r2SCAN+rVV10 predicts that SnTa2ZrSe8 [P2/m] (-2% axial strain in the [010] direction) has an energy difference ΔE with respect to the unstrained lattice of 3.795 meV per atom and a stress along the uniaxial loading direction (positive for tension) of -2.413 GPa.